Calculated properties

The reaction [C5H7O2]* + Ru(chd)(CO)3 → [C5H7O2]Ru(chd)(CO)2* + CO (Ru(chd)(CO)3 = tricarbonyl(1,3-cyclohexadiene)ruthenium) at a full inhibitor layer of acetylacetone (enol) (bound by Hacac + NH2* → C5H7O2* + NH3; 3.4 per nm²) on amorphous Si3N4 with 4.3 NH2 and 4.3 NH per nm² (1.16 nm² cell, gas at 10 Pa) was studied in transition-state theory on HSE06-D3(BJ)//r2SCAN+rVV10 (remark: not checked against measurements; its edge-sharing tetrahedra may be unusually reactive; no saddle was found; one patch of a glass that a learned potential made; the products lie above the transition state; the slab has a lower form; with estimated vibrations), where its log10 of the reaction probability per collision (250 °C) equals -11.6.

The reaction [C2H3O2]* + TiCl4 → Cl* + [C2H3O2]TiCl3* at a full inhibitor layer of acetic acid (bound by AcOH → C2H3O2* + ½ H2; 7.6 per nm²) on bare Ru(0001) (1.57 nm² cell, gas at 10 Pa) was studied in transition-state theory on rev-vdW-DF2//r2SCAN+rVV10 (remark: not checked against measurements; with estimated vibrations), where its log10 of the reaction probability per collision (250 °C) equals -19.3.

The reaction Mo(PhEt)2 → C16H19Mo* + H* (by C-H scission; Mo(PhEt)2 = bis(ethylbenzene)molybdenum) at a full inhibitor layer of butanethiol (bound by BuSH → C4H9S* + ½ H2; 5.9 per nm²), less one molecule per cell, on bare Mo(110) (1.54 nm² cell, gas at 10 Pa) was studied in transition-state theory on r2SCAN+rVV10 (remark: not checked against measurements; a structure isn't fully relaxed; an unconfirmed saddle; with estimated vibrations), where its log10 of the reaction probability per collision (250 °C) equals -15.1.

Within transition-state theory on rev-vdW-DF2//r2SCAN+rVV10, the reaction [C6H6N]* + Ru(EtCp)2 → EtCp* + [C6H6N]Ru(EtCp)* (Ru(EtCp)2 = bis(ethylcyclopentadienyl)ruthenium) at a full inhibitor layer of aniline (bound by aniline → C6H6N* + ½ H2; 4.5 per nm²), less one molecule per cell, on clean (100)-oriented TiN surface (1.78 nm² supercell, gas pressure 10 Pa) (remark: not checked against measurements; a lower path may exist; from a constrained structure, not a true saddle; with estimated vibrations) is found to have a log10 of the reaction probability per collision (250 °C) of -47.5.

Within transition-state theory on HSE06-D3(BJ)//r2SCAN+rVV10, the reaction C4H10O3P* + H2O → BuPO3H2 + OH* at a full inhibitor layer of butylphosphonic acid (bound by BuPO3H2 + OH* → PC4H10O3* + H2O; 4.7 per nm²) on amorphous Ta2O5 film surface with an areal OH density of 4.7/nm² (1.27 nm² supercell, gas pressure 10 Pa) (remark: r2SCAN+rVV10 missed its lab check on layers' densities and losses; a higher saddle may lie on the way; no saddle was found; one patch of a glass that a learned potential made; the barrier from the intact adsorbed state is unknown; the reference surface relaxed to a lower form; the slab has a lower form) is found to have a log10 of the reaction probability per collision (250 °C) of -10.5.

the protolytic elimination of HCl from WO2Cl2 + HI to form WO2ClI in the gas phase was studied in transition-state theory with Eckart tunneling on ωB97M-V//ωB97X-D3(BJ) (remark: this method missed its lab check on rates), where its log10 of the reaction probability per collision (100 °C, high-pressure limit) equals -13.5, its log10 of the reaction probability per collision (200 °C, high-pressure limit) equals -11.5, its log10 of the reaction probability per collision (300 °C, high-pressure limit) equals -10.1 and its log10 of the reaction probability per collision (400 °C, high-pressure limit) equals -9.2.

Within transition-state theory on rev-vdW-DF2//r2SCAN+rVV10, the reaction [C4H9S]* + MoCl5 → Cl* + [C4H9S]MoCl4 at a full inhibitor layer of butanethiol (bound by BuSH → C4H9S* + ½ H2; 6.1 per nm²) on Cu(111) (clean surface) (1.48 nm² supercell, gas pressure 10 Pa) (remark: not checked against measurements; a higher saddle may lie on the way; an inhibitor lifts off the surface, over an unknown barrier; from a constrained structure, not a true saddle; includes a rearrangement of the surface; the top may be a constrained point on the way into the layer; with estimated vibrations) is found to have a log10 of the reaction probability per collision (400 °C) of -17.1.

the gas-phase reaction SiCl(CH3)3 + cyclo[NHSiH2NHSiH2] → Si(CH3)3(NHSiH2NHSiH2Cl) (second reactant: a molecular model of a silazane ring of two Si; surface modeled: silicon nitride) was studied in transition-state theory with Eckart tunneling on ωB97M-V//ωB97X-D3(BJ) (remark: not checked against measurements; a structure keeps a stray imaginary mode), where its log10 of the reaction probability per collision (100 °C, high-pressure limit) equals -18.8, its log10 of the reaction probability per collision (200 °C, high-pressure limit) equals -16.1, its log10 of the reaction probability per collision (300 °C, high-pressure limit) equals -14.4 and its log10 of the reaction probability per collision (400 °C, high-pressure limit) equals -13.2.

Within transition-state theory with Eckart tunneling on ωB97M-V//ωB97X-D3(BJ), the gas-phase reaction of NbCl5 with HN(CH3)2 to form Nb(N(CH3)2)Cl4 by proton transfer and HCl elimination (remark: this method missed its lab check on rates) is found to have a log10 of the reaction probability per collision (100 °C, high-pressure limit) of -10.0, a log10 of the reaction probability per collision (200 °C, high-pressure limit) of -9.0, a log10 of the reaction probability per collision (300 °C, high-pressure limit) of -8.2 and a log10 of the reaction probability per collision (400 °C, high-pressure limit) of -7.7.

Within transition-state theory on rev-vdW-DF2//r2SCAN+rVV10, the reaction [C5H7O2]* + Mo(PhEt)2 → [C5H7O2]Mo(PhEt)* + PhEt (Mo(PhEt)2 = bis(ethylbenzene)molybdenum) at a full inhibitor layer of acetylacetone (enol) (bound by Hacac + OH* → C5H7O2* + H2O; 3.6 per nm²) on amorphous Al2O3 with 7.2 OH per nm² (1.11 nm² cell, gas at 10 Pa) (remark: not checked against measurements; from a constrained structure, not a true saddle; one patch of a glass that a learned potential made; the slab has a lower form; the top may be a constrained point on the way into the layer; the true top may be higher; with estimated vibrations) is found to have a log10 of the reaction probability per collision (250 °C) of -23.7.

Within transition-state theory with Eckart tunneling on ωB97M-V//ωB97X-D3(BJ), the gas-phase ligand exchange Cu(Me-amd) + AlCl3 → CuCl + Al(Me-amd)Cl2 (Me-amd: N,N'-dimethylacetamidinate) (remark: not checked against measurements; in ωB97M-V at 300 °C it's limited by collisions, so only an upper bound; overstated, as the saddle lies below the reactants; the pair may be trapped as a complex) is found to have a log10 of the reaction probability per collision (100 °C, high-pressure limit) of 0.0, a log10 of the reaction probability per collision (200 °C, high-pressure limit) of 0.0, a log10 of the reaction probability per collision (300 °C, high-pressure limit) of 0.0 and a log10 of the reaction probability per collision (400 °C, high-pressure limit) of 0.0.

Within transition-state theory with Eckart tunneling on ωB97M-V//ωB97X-D3(BJ), the gas-phase protolysis Ni(CH2CHCH2)Cp + HCl → NiCpCl + CH3CHCH2 (remark: this method missed its lab check on rates; needs a change of spin, so may be far slower) is found to have a log10 of the reaction probability per collision (100 °C, triplet path, high-pressure limit) of -12.7, a log10 of the reaction probability per collision (200 °C, triplet path, high-pressure limit) of -10.5, a log10 of the reaction probability per collision (300 °C, triplet path, high-pressure limit) of -9.0 and a log10 of the reaction probability per collision (400 °C, triplet path, high-pressure limit) of -8.0.

Within transition-state theory on ωB97M-V//r2SCAN+rVV10, the reaction [C2H5O]* + MoO2Cl2 → Cl* + [C2H5O]MoO2Cl at a full inhibitor layer of ethanol (bound by EtOH + OH* → C2H5O* + H2O; 4.1 per nm²), less one molecule per cell, on amorphous TiO2 film surface with an areal OH density of 4.1/nm² (1.46 nm² supercell, gas pressure 10 Pa) (remark: not checked against measurements; no saddle was found; one patch of a glass that a learned potential made; the products lie above the transition state; with estimated vibrations) is found to have a log10 of the reaction probability per collision (400 °C) of -0.1.

the protolytic elimination of H2 from SiHCl3 + HCOOH to form SiCl3OCHO in the gas phase was studied in transition-state theory with Eckart tunneling on ωB97M-V//ωB97X-D3(BJ) (remark: this method missed its lab check on rates), where its log10 of the reaction probability per collision (100 °C, high-pressure limit) equals -18.9, its log10 of the reaction probability per collision (200 °C, high-pressure limit) equals -16.0, its log10 of the reaction probability per collision (300 °C, high-pressure limit) equals -14.1 and its log10 of the reaction probability per collision (400 °C, high-pressure limit) equals -12.8.

Within transition-state theory with Eckart tunneling on ωB97M-V//ωB97X-D3(BJ), the gas-phase protolysis WOCl4 + (CH3)3CNH2 → WO((CH3)3CNH)Cl3 + HCl (remark: this method missed its lab check on rates) is found to have a log10 of the reaction probability per collision (100 °C, high-pressure limit) of -9.4, a log10 of the reaction probability per collision (200 °C, high-pressure limit) of -8.7, a log10 of the reaction probability per collision (300 °C, high-pressure limit) of -8.2 and a log10 of the reaction probability per collision (400 °C, high-pressure limit) of -7.9.

the gas-phase insertion TiCl4 + SiCl2 → Ti(SiCl3)Cl3 was studied in transition-state theory with Eckart tunneling on ωB97M-V//ωB97X-D3(BJ) (remark: this method missed its lab check on rates; a lower saddle may exist; overstated, as the saddle lies below the reactants; may be far slower at low pressure), where its log10 of the reaction probability per collision (100 °C, high-pressure limit) equals -3.4, its log10 of the reaction probability per collision (200 °C, high-pressure limit) equals -3.7, its log10 of the reaction probability per collision (300 °C, high-pressure limit) equals -3.9 and its log10 of the reaction probability per collision (400 °C, high-pressure limit) equals -4.0.